Q: What does r²SCAN give for melt-quenched amorphous Ge28.7Ti4.7O66.7 (remark: a learned potential made the glass)?
A: The zero-frequency dielectric constant is 6.408.

Q: What does r²SCAN give for SiC glass (atomic ratio Si:C = 85:15, ρ = 2.364 g/cm³) (remark: a learned potential made the glass)?
A: The zero-frequency dielectric constant is 16.368.

Task: estimate the r²SCAN result for hafnium silicon titanium oxide glass (Hf0.44Si0.35Ti0.21O2) (remark: a learned potential made the glass).
Answer: zero-frequency dielectric constant 12.368

Q: What does r²SCAN give for In/Ga-doped ZnO glass (12 cation % In and 9 cation % Ga) (remark: a learned potential made the glass)?
A: The zero-frequency dielectric constant is 12.737.

Q: What does r²SCAN give for HfNbLaYOx glass (Hf:Nb:La:Y = 56:22:16:6) (remark: a learned potential made the glass)?
A: The zero-frequency dielectric constant is 19.475.

Q: What does r²SCAN give for amorphous Ta58Y31Hf11 oxide (remark: a learned potential made the glass)?
A: The zero-frequency dielectric constant is 19.013.

Task: estimate the r²SCAN result for amorphous Hf71Al22Sc7 oxynitride with 25% N (remark: a learned potential made the glass).
Answer: zero-frequency dielectric constant 19.245

Task: estimate the r²SCAN result for TaLaOx glass (Ta:La = 52:48) (remark: a learned potential made the glass).
Answer: zero-frequency dielectric constant 21.546

Task: estimate the r²SCAN result for Si0.515N0.485:H glass (34 at.% H, ρ = 2.326 g/cm³) (remark: a learned potential made the glass).
Answer: zero-frequency dielectric constant 6.340

Task: estimate the r²SCAN result for Ge–As–Te–Se glass (37 at.% Ge, 14 at.% As, 29 at.% Te and 20 at.% Se) (remark: a learned potential made the glass).
Answer: zero-frequency dielectric constant 20.450

Task: estimate the r²SCAN result for tin indium gallium zinc oxide glass (In/(Sn+In+Ga+Zn) = 0.11, Ga/(Sn+In+Ga+Zn) = 0.06, Zn/(Sn+In+Ga+Zn) = 0.06) (remark: a learned potential made the glass).
Answer: zero-frequency dielectric constant 14.694

Task: estimate the r²SCAN result for amorphous Si77N17O6 at 2.220 g/cm³ (remark: a learned potential made the glass).
Answer: zero-frequency dielectric constant 14.403

Task: estimate the r²SCAN result for a-Si-C-H (36 at.% C and 21 at.% H, balance Si, mass density 2.448 g cm⁻³) (remark: a learned potential made the glass).
Answer: zero-frequency dielectric constant 10.705

Task: estimate the r²SCAN result for HfTiTaOx glass (Hf:Ti:Ta = 42:31:27) (remark: a learned potential made the glass).
Answer: zero-frequency dielectric constant 21.127

Q: What does r²SCAN give for amorphous Si85Mg15 oxynitride with 9% N (remark: a learned potential made the glass)?
A: The zero-frequency dielectric constant is 5.181.

Q: What does r²SCAN give for Al-La-Y-O-N glass (cation ratio Al:La:Y = 86:8:6, N/(N+O) = 0.3) (remark: a learned potential made the glass)?
A: The zero-frequency dielectric constant is 10.637.